Calculated properties

compound & system & theory & remark & principal ⁶⁹Ga hyperfine value (smallest in size) [MHz] & principal ⁶⁹Ga hyperfine value (middle in size) [MHz] & principal ⁶⁹Ga hyperfine value (largest in size) [MHz] \\
\hline
wurtzite GaN & Cd at the Ga position adjacent to Zn at the Ga position (Cd$_{\mathrm{Ga}}$–Zn$_{\mathrm{Ga}}$), charge 0, spin 1, about C1 symmetry, nucleus: Ga with 4 N at 1.93 to 1.95 Å, 1.93 Å from the atom with the most spin, mean of 2 alike & hybrid DFT (HSE06) & the isotropic part lacks core polarization & -43.0 & -44.4 & -46.1 \\
beta-Ga$_{2}$O$_{3}$ & N at the O position adjacent to Zn at the Ga position (N$_{\mathrm{O}}$–Zn$_{\mathrm{Ga}}$), charge +2, spin 1, on the Ga site with 4 O at a mean 1.84 Å and the O site with 3 Ga at a mean 1.91 Å, about C1 symmetry, nucleus: Ga with 5 O at 1.89 to 2.04 Å, 2.44 Å from the atom with the most spin & hybrid DFT (HSE06) & the ground state is unsure; the isotropic part lacks core polarization & -6.04 & -17.2 & -17.5 \\